First-principles data

## β-Si3N4(0001) with NH2 and NH coverages of 6.0 and 6.0 nm⁻², band of the N-H stretch of weakly hydrogen-bonded NH bonded to two Si (one mode per cell) at the reacting site after the step Ru(chd)(CO)3 → Ru(chd)(CO)2* + CO (chd = 1,3-cyclohexadiene), cell area 1.5 nm²
rev-vdW-DF2 results
remark: not checked against measurements; the product may have lower forms
per-cell infrared absorption intensity for light polarized normal to the surface: 5.5 km/mol